[r2SCAN] Ag3ReO6 (space group No. 148): volume = 13.0 Å³ per atom